Relaxed structures from a DFT study of these cases:
- tricarbonyl(cycloheptatriene)molybdenum adsorbed on a full inhibitor layer of bis(dimethylamino)dimethylsilane (bound by SiMe2(NMe2)2 → SiC4H12N* + C2H6N*; 1.1 per nm²) on bare TiN(100)
- the reaction [C2H6N]* + Mo(cht)(CO)3 → [C2H6N]Mo(cht)(CO)2* + CO (Mo(cht)(CO)3 = tricarbonyl(cycloheptatriene)molybdenum) at a full inhibitor layer of bis(dimethylamino)dimethylsilane (bound by SiMe2(NMe2)2 → SiC4H12N* + C2H6N*; 1.1 per nm²) on bare TiN(100)
- the reaction Mo(cht)(CO)3 → Mo(cht)(CO)2* + CO* (Mo(cht)(CO)3 = tricarbonyl(cycloheptatriene)molybdenum) at a full inhibitor layer of bis(dimethylamino)dimethylsilane (bound by SiMe2(NMe2)2 → SiC4H12N* + C2H6N*; 1.1 per nm²) on bare TiN(100)
- the reaction Mo(cht)(CO)3 → C10H7MoO3* + H* (by C-H scission, on the surface's metal atoms; Mo(cht)(CO)3 = tricarbonyl(cycloheptatriene)molybdenum) at a full inhibitor layer of bis(dimethylamino)dimethylsilane (bound by SiMe2(NMe2)2 → SiC4H12N* + C2H6N*; 1.1 per nm²) on bare TiN(100)
- tricarbonyl(cycloheptatriene)molybdenum adsorbed on a full inhibitor layer of bis(dimethylamino)dimethylsilane (bound by SiMe2(NMe2)2 → SiC4H12N* + C2H6N*; 1.1 per nm²), less one molecule per cell, on bare TiN(100)
- the reaction Mo(cht)(CO)3 → Mo(cht)(CO)2* + CO* (and then CO leaves to the gas; Mo(cht)(CO)3 = tricarbonyl(cycloheptatriene)molybdenum) at a full inhibitor layer of bis(dimethylamino)dimethylsilane (bound by SiMe2(NMe2)2 → SiC4H12N* + C2H6N*; 1.1 per nm²), less one molecule per cell, on bare TiN(100)
- the reaction Mo(cht)(CO)3 → C10H7MoO3* + H* (by C-H scission, on the surface's metal atoms; Mo(cht)(CO)3 = tricarbonyl(cycloheptatriene)molybdenum) at a full inhibitor layer of bis(dimethylamino)dimethylsilane (bound by SiMe2(NMe2)2 → SiC4H12N* + C2H6N*; 1.1 per nm²), less one molecule per cell, on bare TiN(100)
- the reaction [C2H6N]* + Mo(cht)(CO)3 → [C2H6N]Mo(cht)(CO)2* + CO (Mo(cht)(CO)3 = tricarbonyl(cycloheptatriene)molybdenum) at a full inhibitor layer of bis(dimethylamino)dimethylsilane (bound by SiMe2(NMe2)2 → SiC4H12N* + C2H6N*; 1.1 per nm²), less one molecule per cell, on bare TiN(100)

They can include metastable forms and reference structures, such as a clean host or a free molecule. Learned potentials proposed many of the starting structures, and made any amorphous part.

A slab (C22H44MoN84O3Si2Ti80), relaxed in r2SCAN+rVV10 with the first 80 atoms held:
236
Lattice="13.3585 0 0 0 13.3585 0 0 0 30" pbc="T T F"
N 0 0 6
N 6.679 0 6
Ti 4.676 0.668 6
Ti 11.355 0.668 6
N 2.672 1.336 6
N 9.351 1.336 6
Ti 0.668 2.004 6
Ti 7.347 2.004 6
N 5.343 2.672 6
N 12.023 2.672 6
Ti 3.34 3.34 6
Ti 10.019 3.34 6
N 1.336 4.008 6
N 8.015 4.008 6
Ti 6.011 4.676 6
Ti 12.691 4.676 6
N 4.008 5.343 6
N 10.687 5.343 6
Ti 2.004 6.011 6
Ti 8.683 6.011 6
N 0 6.679 6
N 6.679 6.679 6
Ti 4.676 7.347 6
Ti 11.355 7.347 6
N 2.672 8.015 6
N 9.351 8.015 6
Ti 0.668 8.683 6
Ti 7.347 8.683 6
N 5.343 9.351 6
N 12.023 9.351 6
Ti 3.34 10.019 6
Ti 10.019 10.019 6
N 1.336 10.687 6
N 8.015 10.687 6
Ti 6.011 11.355 6
Ti 12.691 11.355 6
N 4.008 12.023 6
N 10.687 12.023 6
Ti 2.004 12.691 6
Ti 8.683 12.691 6
Ti 0 0 8.112
Ti 6.679 0 8.112
N 4.676 0.668 8.112
N 11.355 0.668 8.112
Ti 2.672 1.336 8.112
Ti 9.351 1.336 8.112
N 0.668 2.004 8.112
N 7.347 2.004 8.112
Ti 5.343 2.672 8.112
Ti 12.023 2.672 8.112
N 3.34 3.34 8.112
N 10.019 3.34 8.112
Ti 1.336 4.008 8.112
Ti 8.015 4.008 8.112
N 6.011 4.676 8.112
N 12.691 4.676 8.112
Ti 4.008 5.343 8.112
Ti 10.687 5.343 8.112
N 2.004 6.011 8.112
N 8.683 6.011 8.112
Ti 0 6.679 8.112
Ti 6.679 6.679 8.112
N 4.676 7.347 8.112
N 11.355 7.347 8.112
Ti 2.672 8.015 8.112
Ti 9.351 8.015 8.112
N 0.668 8.683 8.112
N 7.347 8.683 8.112
Ti 5.343 9.351 8.112
Ti 12.023 9.351 8.112
N 3.34 10.019 8.112
N 10.019 10.019 8.112
Ti 1.336 10.687 8.112
Ti 8.015 10.687 8.112
N 6.011 11.355 8.112
N 12.691 11.355 8.112
Ti 4.008 12.023 8.112
Ti 10.687 12.023 8.112
N 2.004 12.691 8.112
N 8.683 12.691 8.112
Ti 4.694 0.662 10.243
Ti 11.393 0.657 10.206
N 2.678 1.336 10.241
N 9.364 1.337 10.234
Ti 0.665 1.988 10.225
Ti 7.333 1.99 10.223
N 5.337 2.671 10.233
N 12.026 2.674 10.237
Ti 3.334 3.345 10.237
Ti 10.027 3.355 10.223
N 8.009 4.008 10.228
Ti 5.99 4.673 10.221
Ti 12.687 4.691 10.247
N 10.689 5.342 10.235
Ti 2.01 5.997 10.244
Ti 8.706 6.018 10.221
N 0.005 6.677 10.238
N 6.678 6.679 10.233
Ti 11.352 7.331 10.23
Ti 4.673 7.361 10.208
N 2.669 8.015 10.236
N 9.34 8.02 10.231
Ti 0.656 8.672 10.223
Ti 7.31 8.699 10.221
N 12.025 9.356 10.236
Ti 3.382 10.013 10.219
Ti 10.027 10.009 10.218
N 1.344 10.681 10.234
N 8.019 10.687 10.231
Ti 6.01 11.352 10.224
Ti 12.701 11.383 10.207
N 4.003 12.026 10.236
N 10.683 12.025 10.236
Ti 1.976 12.703 10.21
Ti 8.664 12.699 10.222
N 6.679 13.354 10.231
N 0.003 0.003 10.252
N 1.332 4.003 10.256
N 4.005 5.348 10.25
N 5.343 9.353 10.251
Ti 2.581 1.36 12.225
Ti 9.366 1.364 12.216
Ti 12.048 2.654 12.225
Ti 5.367 2.763 12.233
Ti 8.01 4.005 12.207
Ti 0.092 6.66 12.245
Ti 6.665 6.659 12.214
Ti 2.683 8.039 12.226
Ti 9.267 8.06 12.215
Ti 12.044 9.436 12.215
Ti 1.327 10.685 12.211
Ti 8.018 10.685 12.218
Ti 3.981 11.931 12.22
Ti 10.668 12.034 12.221
N 11.349 0.67 12.348
Ti 1.344 4.014 12.319
Ti 10.624 5.23 12.307
Ti 3.987 5.353 12.314
N 4.674 7.342 12.304
N 6.014 11.364 12.331
N 2.019 12.679 12.336
Ti 6.811 13.335 12.295
N 0.663 1.998 12.357
N 7.347 2.01 12.364
N 3.346 3.326 12.371
N 10.015 3.317 12.397
N 6.024 4.682 12.365
N 12.68 4.682 12.366
N 2.01 6.03 12.393
N 8.671 6.02 12.351
N 0.662 8.693 12.379
N 7.345 8.683 12.389
N 3.333 10.02 12.356
N 10.021 10.022 12.378
N 12.684 11.345 12.361
N 8.713 12.69 12.386
Ti 5.36 9.336 12.54
Ti 13.357 13.328 12.537
N 4.669 0.657 12.634
N 11.34 7.368 12.653
Si 4.952 0.579 14.345
Si 11.302 7.1 14.364
N 5.218 9.23 14.523
N 0.02 13.303 14.519
N 6.636 0.025 14.618
O 1.304 4.017 14.588
O 4.273 5.449 14.59
N 10.601 5.472 14.645
H 0.428 6.533 14.645
H 5.356 3.085 14.658
H 3.126 9.4 14.694
H 12.864 1.95 14.779
H 7.474 1.96 14.83
H 8.598 6.149 14.831
H 6.127 11.33 14.831
H 0.864 11.397 14.79
H 3.827 11.72 14.812
H 12.435 4.447 14.85
H 9.218 8.437 14.889
H 7.27 9.124 14.927
H 8.607 0.615 15.042
H 7.853 11.716 15.016
C 4.808 2.26 15.133
H 8.831 4.411 15.052
C 13.001 7.135 15.124
H 2.752 13.097 15.101
C 7.584 0.959 15.239
H 3.764 2.574 15.186
H 10.987 3.474 15.153
C 9.266 5.4 15.249
H 0.018 8.159 15.181
C 3.977 8.939 15.204
H 10.686 9.343 15.211
C 6.831 12.06 15.227
C 3.786 12.749 15.195
C 12.763 0.989 15.292
C 11.445 4.46 15.294
H 3.787 7.856 15.275
C 10.24 8.346 15.271
C 6.32 8.796 15.349
C 0.175 12.095 15.284
H 12.58 11.549 15.431
H 11.685 0.813 15.476
H 6.362 7.693 15.453
C 1.723 4.337 15.648
C 3.813 5.279 15.666
H 12.941 6.746 16.145
H 5.193 2.211 16.155
H 3.979 9.318 16.238
H 7.45 0.992 16.329
H 13.243 1.102 16.279
H 9.318 5.529 16.339
H 10.159 8.069 16.327
H 6.721 12.111 16.319
H 0.588 12.296 16.285
H 4.036 12.675 16.259
H 11.536 4.64 16.374
H 6.243 9.201 16.372
C 2.092 6.769 17.138
Mo 2.712 4.906 17.195
O 1.769 7.875 17.24
H 2.736 1.842 17.944
H 4.886 2.801 18.128
H 0.662 2.879 18.332
C 2.777 2.825 18.4
C 4.068 3.41 18.492
C 1.525 3.425 18.703
H 5.434 5.018 18.674
C 4.415 4.722 18.904
C 1.277 4.662 19.275
H 0.243 4.985 19.304
C 3.577 5.702 19.42
H 4.005 6.69 19.538
C 2.259 5.447 20.108
H 1.81 6.411 20.348
H 2.432 4.937 21.066

A slab (C22H44MoN84O3Si2Ti80), relaxed in r2SCAN+rVV10 with the first 80 atoms held:
236
Lattice="13.3585 0 0 0 13.3585 0 0 0 30" pbc="T T F"
N 0 0 6
N 6.679 0 6
Ti 4.676 0.668 6
Ti 11.355 0.668 6
N 2.672 1.336 6
N 9.351 1.336 6
Ti 0.668 2.004 6
Ti 7.347 2.004 6
N 5.343 2.672 6
N 12.023 2.672 6
Ti 3.34 3.34 6
Ti 10.019 3.34 6
N 1.336 4.008 6
N 8.015 4.008 6
Ti 6.011 4.676 6
Ti 12.691 4.676 6
N 4.008 5.343 6
N 10.687 5.343 6
Ti 2.004 6.011 6
Ti 8.683 6.011 6
N 0 6.679 6
N 6.679 6.679 6
Ti 4.676 7.347 6
Ti 11.355 7.347 6
N 2.672 8.015 6
N 9.351 8.015 6
Ti 0.668 8.683 6
Ti 7.347 8.683 6
N 5.343 9.351 6
N 12.023 9.351 6
Ti 3.34 10.019 6
Ti 10.019 10.019 6
N 1.336 10.687 6
N 8.015 10.687 6
Ti 6.011 11.355 6
Ti 12.691 11.355 6
N 4.008 12.023 6
N 10.687 12.023 6
Ti 2.004 12.691 6
Ti 8.683 12.691 6
Ti 0 0 8.112
Ti 6.679 0 8.112
N 4.676 0.668 8.112
N 11.355 0.668 8.112
Ti 2.672 1.336 8.112
Ti 9.351 1.336 8.112
N 0.668 2.004 8.112
N 7.347 2.004 8.112
Ti 5.343 2.672 8.112
Ti 12.023 2.672 8.112
N 3.34 3.34 8.112
N 10.019 3.34 8.112
Ti 1.336 4.008 8.112
Ti 8.015 4.008 8.112
N 6.011 4.676 8.112
N 12.691 4.676 8.112
Ti 4.008 5.343 8.112
Ti 10.687 5.343 8.112
N 2.004 6.011 8.112
N 8.683 6.011 8.112
Ti 0 6.679 8.112
Ti 6.679 6.679 8.112
N 4.676 7.347 8.112
N 11.355 7.347 8.112
Ti 2.672 8.015 8.112
Ti 9.351 8.015 8.112
N 0.668 8.683 8.112
N 7.347 8.683 8.112
Ti 5.343 9.351 8.112
Ti 12.023 9.351 8.112
N 3.34 10.019 8.112
N 10.019 10.019 8.112
Ti 1.336 10.687 8.112
Ti 8.015 10.687 8.112
N 6.011 11.355 8.112
N 12.691 11.355 8.112
Ti 4.008 12.023 8.112
Ti 10.687 12.023 8.112
N 2.004 12.691 8.112
N 8.683 12.691 8.112
Ti 4.694 0.659 10.24
Ti 11.391 0.658 10.207
N 2.677 1.332 10.239
N 9.363 1.337 10.236
Ti 0.664 1.989 10.227
Ti 7.334 1.989 10.223
N 5.338 2.669 10.235
N 12.024 2.674 10.239
Ti 3.328 3.331 10.225
Ti 10.023 3.357 10.227
N 1.331 4.003 10.249
N 8.013 4.007 10.229
Ti 6.006 4.669 10.217
Ti 12.688 4.689 10.249
N 4.005 5.349 10.237
N 10.689 5.342 10.238
Ti 1.994 6.004 10.23
Ti 8.705 6.018 10.224
N 0 6.679 10.236
N 6.678 6.679 10.235
Ti 11.353 7.33 10.231
Ti 4.677 7.375 10.199
N 2.67 8.017 10.234
N 9.342 8.019 10.234
Ti 0.657 8.674 10.223
Ti 7.314 8.697 10.222
N 12.024 9.355 10.237
Ti 3.38 10.017 10.221
Ti 10.026 10.009 10.219
N 1.344 10.683 10.235
N 8.018 10.687 10.234
Ti 6.008 11.351 10.229
Ti 12.7 11.382 10.207
N 4.003 12.027 10.237
N 10.683 12.026 10.236
Ti 1.98 12.704 10.214
Ti 8.663 12.7 10.225
N 6.679 13.353 10.235
N 0.003 0.003 10.251
N 5.344 9.354 10.253
Ti 2.583 1.364 12.224
Ti 9.365 1.364 12.218
Ti 12.051 2.655 12.229
Ti 5.363 2.766 12.231
Ti 8.006 4.007 12.214
Ti 3.984 5.351 12.224
Ti 0.094 6.661 12.244
Ti 6.664 6.655 12.221
Ti 2.685 8.039 12.225
Ti 9.268 8.056 12.219
Ti 12.044 9.436 12.216
Ti 1.326 10.685 12.211
Ti 8.018 10.686 12.22
Ti 3.981 11.928 12.229
Ti 10.667 12.035 12.222
N 11.349 0.671 12.348
Ti 1.351 4.019 12.312
Ti 10.629 5.231 12.313
N 4.669 7.326 12.316
N 6.013 11.361 12.341
N 2.017 12.68 12.335
Ti 6.807 13.342 12.303
N 0.666 2.001 12.363
N 7.346 2.012 12.366
N 3.351 3.333 12.361
N 10.016 3.319 12.399
N 6.006 4.685 12.388
N 12.685 4.683 12.37
N 2.019 6.032 12.375
N 8.672 6.02 12.358
N 0.664 8.693 12.378
N 7.348 8.68 12.384
N 3.332 10.019 12.358
N 10.021 10.022 12.38
N 12.684 11.346 12.359
N 8.71 12.692 12.39
Ti 5.363 9.329 12.535
Ti 0 13.328 12.533
N 4.664 0.665 12.644
N 11.346 7.37 12.663
Si 4.909 0.525 14.358
Si 11.322 7.101 14.375
O 1.455 4.107 14.542
N 5.229 9.166 14.513
N 0.006 13.293 14.519
N 6.614 0.037 14.629
N 10.638 5.465 14.651
H 0.461 6.561 14.652
H 3.129 9.132 14.656
H 3.886 11.573 14.72
H 12.918 1.953 14.813
H 5.175 3.014 14.8
H 8.625 6.113 14.843
H 6.178 11.329 14.839
H 0.795 11.364 14.792
H 7.358 2.008 14.858
H 12.491 4.468 14.858
H 9.221 8.402 14.913
H 7.28 9.234 14.943
H 7.891 11.773 15.027
H 8.555 0.719 15.062
H 8.884 4.381 15.074
C 13.027 7.152 15.134
H 3.924 7.604 15.125
C 4.014 8.706 15.144
C 3.798 12.59 15.131
H 2.752 12.899 15.056
C 4.642 2.152 15.222
H 3.583 2.42 15.222
H 11.055 3.472 15.153
H 0.034 8.18 15.192
H 10.676 9.34 15.214
C 6.857 12.08 15.237
C 7.515 1.01 15.259
C 12.733 0.979 15.279
C 11.498 4.464 15.296
C 9.305 5.378 15.263
C 10.249 8.335 15.285
C 6.36 8.796 15.332
C 0.114 12.076 15.277
H 11.635 0.849 15.368
H 6.505 7.699 15.379
H 12.503 11.552 15.399
C 1.83 4.391 15.627
O 5.213 5.289 16.07
H 12.975 6.76 16.154
H 3.964 9.003 16.202
H 4.055 12.485 16.191
H 7.375 1.03 16.348
H 13.131 1.028 16.306
H 4.966 2.089 16.266
H 10.184 8.064 16.343
H 6.743 12.123 16.329
H 0.51 12.259 16.289
H 11.58 4.644 16.378
H 9.359 5.514 16.351
H 6.234 9.136 16.373
C 4.198 5.076 16.596
C 2.1 6.655 17.32
Mo 2.456 4.722 17.411
O 1.881 7.791 17.363
H 13.278 2.996 17.514
H 1.844 1.644 17.566
C 1.877 2.535 18.184
C 0.683 3.313 18.218
H 3.944 2.172 18.507
C 3.138 2.858 18.737
H 12.869 4.995 18.695
C 0.441 4.483 18.916
C 3.501 4.028 19.466
H 4.571 4.175 19.582
C 2.678 5.053 19.9
C 1.194 4.932 20.141
H 3.17 5.931 20.301
H 0.815 5.909 20.44
H 0.997 4.25 20.98

A slab (C22H44MoN84O3Si2Ti80, net moment 1 μB), relaxed in r2SCAN+rVV10 with the first 80 atoms held:
236
Lattice="13.3585 0 0 0 13.3585 0 0 0 30" pbc="T T F"
N 0 0 6
N 6.679 0 6
Ti 4.676 0.668 6
Ti 11.355 0.668 6
N 2.672 1.336 6
N 9.351 1.336 6
Ti 0.668 2.004 6
Ti 7.347 2.004 6
N 5.343 2.672 6
N 12.023 2.672 6
Ti 3.34 3.34 6
Ti 10.019 3.34 6
N 1.336 4.008 6
N 8.015 4.008 6
Ti 6.011 4.676 6
Ti 12.691 4.676 6
N 4.008 5.343 6
N 10.687 5.343 6
Ti 2.004 6.011 6
Ti 8.683 6.011 6
N 0 6.679 6
N 6.679 6.679 6
Ti 4.676 7.347 6
Ti 11.355 7.347 6
N 2.672 8.015 6
N 9.351 8.015 6
Ti 0.668 8.683 6
Ti 7.347 8.683 6
N 5.343 9.351 6
N 12.023 9.351 6
Ti 3.34 10.019 6
Ti 10.019 10.019 6
N 1.336 10.687 6
N 8.015 10.687 6
Ti 6.011 11.355 6
Ti 12.691 11.355 6
N 4.008 12.023 6
N 10.687 12.023 6
Ti 2.004 12.691 6
Ti 8.683 12.691 6
Ti 0 0 8.112
Ti 6.679 0 8.112
N 4.676 0.668 8.112
N 11.355 0.668 8.112
Ti 2.672 1.336 8.112
Ti 9.351 1.336 8.112
N 0.668 2.004 8.112
N 7.347 2.004 8.112
Ti 5.343 2.672 8.112
Ti 12.023 2.672 8.112
N 3.34 3.34 8.112
N 10.019 3.34 8.112
Ti 1.336 4.008 8.112
Ti 8.015 4.008 8.112
N 6.011 4.676 8.112
N 12.691 4.676 8.112
Ti 4.008 5.343 8.112
Ti 10.687 5.343 8.112
N 2.004 6.011 8.112
N 8.683 6.011 8.112
Ti 0 6.679 8.112
Ti 6.679 6.679 8.112
N 4.676 7.347 8.112
N 11.355 7.347 8.112
Ti 2.672 8.015 8.112
Ti 9.351 8.015 8.112
N 0.668 8.683 8.112
N 7.347 8.683 8.112
Ti 5.343 9.351 8.112
Ti 12.023 9.351 8.112
N 3.34 10.019 8.112
N 10.019 10.019 8.112
Ti 1.336 10.687 8.112
Ti 8.015 10.687 8.112
N 6.011 11.355 8.112
N 12.691 11.355 8.112
Ti 4.008 12.023 8.112
Ti 10.687 12.023 8.112
N 2.004 12.691 8.112
N 8.683 12.691 8.112
Ti 4.694 0.663 10.245
Ti 11.393 0.657 10.205
N 2.678 1.336 10.242
N 9.364 1.337 10.234
Ti 0.665 1.99 10.226
Ti 7.332 1.99 10.224
N 5.337 2.67 10.234
N 12.026 2.674 10.237
Ti 3.333 3.346 10.237
Ti 10.027 3.355 10.224
N 8.009 4.008 10.228
Ti 5.988 4.672 10.22
Ti 12.688 4.692 10.247
N 10.689 5.342 10.236
Ti 2.01 5.995 10.243
Ti 8.706 6.017 10.221
N 0.005 6.677 10.237
N 6.678 6.679 10.232
Ti 11.352 7.331 10.236
Ti 4.672 7.361 10.207
N 2.669 8.015 10.235
N 9.339 8.02 10.232
Ti 0.655 8.671 10.222
Ti 7.309 8.699 10.221
N 12.024 9.356 10.235
Ti 3.383 10.014 10.219
Ti 10.027 10.008 10.218
N 1.344 10.681 10.234
N 8.019 10.687 10.232
Ti 6.009 11.351 10.224
Ti 12.701 11.383 10.207
N 4.003 12.027 10.237
N 10.683 12.025 10.235
Ti 1.976 12.703 10.211
Ti 8.663 12.7 10.222
N 6.679 13.353 10.231
N 0.003 0.003 10.251
N 1.332 4.003 10.26
N 4.005 5.348 10.25
N 5.343 9.352 10.251
Ti 2.582 1.359 12.226
Ti 9.366 1.363 12.216
Ti 12.048 2.655 12.226
Ti 5.367 2.762 12.236
Ti 8.011 4.005 12.207
Ti 0.092 6.66 12.247
Ti 6.664 6.658 12.214
Ti 2.683 8.038 12.225
Ti 9.267 8.059 12.215
Ti 12.044 9.437 12.214
Ti 1.327 10.686 12.211
Ti 8.017 10.684 12.218
Ti 3.983 11.933 12.222
Ti 10.667 12.034 12.22
N 11.349 0.67 12.346
Ti 1.345 4.015 12.334
Ti 10.623 5.231 12.309
Ti 3.986 5.354 12.324
N 8.67 6.02 12.349
N 4.674 7.341 12.296
N 6.013 11.361 12.33
N 2.018 12.68 12.336
Ti 6.81 13.335 12.296
N 0.663 1.998 12.352
N 7.348 2.01 12.364
N 3.346 3.325 12.366
N 10.015 3.318 12.397
N 6.026 4.681 12.359
N 12.679 4.682 12.361
N 2.01 6.032 12.387
N 0.663 8.694 12.375
N 7.344 8.682 12.39
N 3.333 10.02 12.355
N 10.02 10.022 12.377
N 12.684 11.346 12.359
N 8.712 12.689 12.385
Ti 13.356 13.328 12.541
N 4.67 0.656 12.638
N 11.34 7.37 12.647
Ti 5.356 9.332 12.553
Si 4.965 0.59 14.353
Si 11.32 7.104 14.361
O 4.257 5.447 14.536
N 5.202 9.209 14.525
N 0.011 13.304 14.515
N 6.642 0.014 14.618
H 5.42 3.093 14.645
O 1.276 4.011 14.556
N 10.607 5.482 14.642
H 0.453 6.522 14.623
H 3.107 9.384 14.676
H 7.508 1.936 14.831
H 12.851 1.952 14.774
H 8.61 6.18 14.833
H 6.107 11.324 14.834
H 0.871 11.406 14.787
H 3.808 11.75 14.829
H 12.437 4.447 14.861
H 9.255 8.467 14.914
H 7.253 9.045 14.922
H 8.623 0.574 15.041
H 7.838 11.686 15.007
C 4.857 2.28 15.125
H 8.825 4.44 15.056
C 13.028 7.129 15.1
H 2.756 13.142 15.117
C 7.604 0.934 15.239
H 3.821 2.619 15.185
H 10.98 3.484 15.16
H 0.049 8.151 15.159
C 3.954 8.944 15.21
H 10.74 9.356 15.207
C 6.823 12.046 15.225
C 3.785 12.781 15.209
C 12.748 0.99 15.286
C 11.445 4.467 15.298
C 9.271 5.425 15.25
H 3.769 7.864 15.325
C 10.283 8.365 15.277
C 0.181 12.1 15.284
C 6.295 8.764 15.359
H 12.591 11.549 15.439
H 11.669 0.81 15.463
H 6.292 7.665 15.496
C 1.7 4.344 15.622
C 3.786 5.257 15.61
H 5.245 2.234 16.147
H 12.976 6.738 16.12
H 3.95 9.364 16.228
H 7.472 0.969 16.329
H 13.223 1.104 16.274
H 9.328 5.555 16.339
H 10.22 8.093 16.336
H 6.723 12.098 16.318
H 0.6 12.307 16.28
H 4.035 12.707 16.273
H 11.532 4.652 16.377
H 6.236 9.202 16.369
Mo 2.708 4.852 17.143
C 2.069 6.711 17.218
O 1.716 7.806 17.361
H 3.488 1.952 17.788
H 1.184 2.465 18.118
H 5.288 3.494 18.081
C 3.259 2.883 18.294
C 4.337 3.786 18.511
C 1.895 3.157 18.561
H 0.311 4.417 19.128
H 5.263 5.597 19.061
C 1.39 4.311 19.169
C 4.337 5.043 19.18
C 3.401 5.617 20.024
C 2.048 5.062 20.312
H 3.646 6.582 20.45
H 1.392 5.886 20.6
H 2.093 4.398 21.189
